DFT results

Within HSE12s, Cs₄Al₄AsTe₇ [P1, No. 1] (middle pair) is found to have a calculated largest energy gap near the Fermi level of 1.304 eV, a calculated energy gap between occupied and unoccupied states of 0.956 eV, a total spin magnetic moment of the cell of 2 μ_B and a largest single-site spin moment (m_max) of 0.426 μ_B.